Compound & Theory & Ru-F distance (centre to ligand) [Å] & Intrinsic atomic orbital charge on the central Ru [e] & Bader charge on the central Ru [e] \\
\hline
gaseous RuF4 & PBE0-D3(BJ) & 1.836 & 1.95 & 2.22 \\